First-principles data

Within HISS, AlIrTaLi (F-43m, no. 216) is found to have a volume of 14.2 Å³ per atom.